## PbTi₂O₅ (Pmmn, orthorhombic)
SevenNet-l3i5 (machine-learned potential) results
polycrystalline shear modulus in the Voigt-Reuss-Hill approximation: 31.65 GPa
Young's modulus (Voigt–Reuss–Hill average): 80.12 GPa
ν_VRH: 0.266
longitudinal sound velocity v_l (polycrystalline): 4.285 km/s
aggregate shear-wave velocity V_S: 2.420 km/s
elastic Debye temperature θ_D: 327.1 K

## Na₂CdSnCl₆ (R3, rhombohedral), neutral Cu interstitial (Cuᵢ), 30-atom cell, from the pure elements
MACE-MPA-0+D3(BJ) (machine-learned potential) results
defect formation energy: 1.6 eV

## Pt₆Cu₅Sb (Immm, orthorhombic)
GGA-PBEsol results
D(E) averaged from about 0.4 eV below to about 0.4 eV above E_F: 0.457 states/eV per atom
polycrystalline shear modulus in the Voigt-Reuss-Hill approximation: 67.63 GPa
Young's modulus (Voigt–Reuss–Hill average): 183.6 GPa
ν_VRH: 0.358
longitudinal sound velocity v_l (polycrystalline): 4.369 km/s
aggregate shear-wave velocity V_S: 2.057 km/s

## BaSrCoWO₆ (F4̄3m, cubic), neutral antisite Sr on the Ba sublattice (SrBa), 40-atom cell, from the pure elements
r²SCAN results
remark: not the ground state; doubtful: the cells may be in different spin or electronic states, so their differences needn't come from the stated change
defect formation energy: -1.3 eV

## TaMo7N8 (Cm), neutral Mo vacancy (site 4 of 5), 32-atom cell
r²SCAN results
D(E) averaged from about 0.4 eV below to about 0.4 eV above E_F: 0.402 states/eV per atom

## ordered Mo₀.₅W₀.₅Co₂Ni (Cmmm, orthorhombic)
SevenNet-0 (machine-learned potential) results
bulk modulus: 240 GPa

## SrO (P63/mmc), (10-11) surface, 14.9 Å film
rVV10 results
E_vac − E_VBM: 4.6 eV

## La2Os4GaCu3C2 (I4mm)
HSE results
heat of formation: -0.1 eV/atom

## Fe₂Co₃Pt₄ (C2/m, monoclinic), substitutional Mn impurity at the Fe site (MnFe), 12.5% Mn
GGA-PBEsol results
lattice parameter a: 8.270 Å
lattice parameter b: 3.750 Å
lattice constant c: 7.871 Å
average of the 12 shortest interatomic distances from the doping site: 2.649 Å
relative change in mean atomic volume: 0.186 %

## (110) SrScCuSeTe₂ surface (Cmcm, orthorhombic), 4.0 Å film
HSE results
surface energy γ: 0.5 J m-2

## LuAlB₂O₆ (R3̄, rhombohedral), substitutional Cd impurity at the Al site (CdAl), 1 in 4
HSE results
computed widest band gap in the vicinity of the Fermi level: 6.356 eV
computed E_gap (HOMO-LUMO): 0.000 eV
total magnetic moment per cell: 1 μ_B
largest on-site spin moment: 0.105 μ_B

## (110) Pd₄AgO₈ surface (C2/m, monoclinic), 10.4 Å film
r²SCAN results
vacuum work function: 6.6 eV

## MnPd₃ (P6₃/mmc, hexagonal), neutral Pd vacancy (VPd), 24-atom cell
HSE12s results
D(E) averaged from about 0.4 eV below to about 0.4 eV above E_F: 0.408 states/eV per atom
electron spin polarization in an energy window around E_F: -44.23 %
total magnetic moment per cell: 30.35 μ_B
largest on-site spin moment: 4.601 μ_B

## Ru2Al3 (I4/mmm), Ta substituting for Ru, 1 in 10
optB86b-vdW results
D(E) averaged from about 0.4 eV below to about 0.4 eV above E_F: 0.296 states/eV per atom

## (100) ordered Cd₀.₄Hg₀.₄Zn₀.₂Se surface (I4̄m2, tetragonal), 6.4 Å film
r²SCAN results
surface energy γ: 0.3 J m-2

## SrCa₂Zn₉ (C2/m, monoclinic), substitutional Hg impurity at the Zn site (HgZn) (site 3 of 3), 1 in 27
SG4 results
remark: doubtful: it includes the strain energy of another functional's geometry
substitutional energy: -0.3 eV

## fluorite-type PtSn₂, substitutional Ru impurity at the Sn site (RuSn), 1 in 16
HSE results
D(E) averaged from about 0.4 eV below to about 0.4 eV above E_F: 0.348 states/eV per atom

## SrPdAuSi₂ (I4̄m2, tetragonal)
PET-MAD-S 1.6 (machine-learned potential) results
elastic stiffness c44: 57.65 GPa
ν_VRH: 0.289
longitudinal sound velocity v_l (polycrystalline): 4.372 km/s
aggregate shear-wave velocity V_S: 2.383 km/s
elastic Debye temperature θ_D: 296.1 K

## MgLaCuP₂ (P3m1, trigonal)
GGA-PBEsol results
mean atomic volume: 20 Å^3/atom

## SrMg₂Pt (R3m, rhombohedral), substitutional Fe impurity at the Pt site (FePt), 1 in 8
r²SCAN results
remark: doubtful
substitutional energy: 3.6 eV

## magnesium indium selenide (P4̄2m, tetragonal), neutral Cu interstitial (Cuᵢ), 28-atom cell, from the pure elements
HSE results
remark: doubtful: it includes the strain energy of another functional's geometry
defect formation energy: 0.7 eV

## Nb₃Se₂ (I4/mmm, tetragonal)
optB88-vdW results
mean atomic volume: 20 Å^3/atom

## PuOsB₄ (Cmmm, orthorhombic)
PET-OMat-S (machine-learned potential) results
remark: not the ground state
heat of formation: -0.5 eV/atom

## NbW₂Mo (Immm, orthorhombic)
r2SCAN+SOC results
D(E) averaged from about 0.2 eV below to about 0.2 eV above E_F: 0.404 states/eV per atom
mean Fermi velocity ⟨v_F⟩: 7.533 10⁵ m/s